Simulation summary

1. Sn2HfGeO8 (Cmm2): DFT-r2SCAN electron effective mass 0.31 electron masses
2. Pb3SnTi2O9 (Pmm2), +3.6% biaxial strain in the (010) plane: DFT-PBE electron effective mass 0.90 electron masses